According to detailed balance with unit sticking on rev-vdW-DF2, HCHO on the Al/Ni-terminated (110) surface of NiAl (remark: this method missed its lab check on binding energies) has a lg(k_des/s⁻¹) at T = 200 °C of 5.3, a lg(k_des/s⁻¹) at T = 300 °C of 7.3 and a lg(k_des/s⁻¹) at T = 400 °C of 8.8.
According to PBEsol, the type-B ledge (close-packed, with a triangular microfacet as its riser) on the (111)-oriented surface of aluminum (space group No. 225) (no reconstruction, monolayer-high, from the (775) vicinal surface with 15.6 Å wide terraces) (remark: the same calculation in r2SCAN+rVV10 missed its lab check) has an E_step per period along the step of 260 meV and a ledge energy per unit length of 91.7 meV/Å.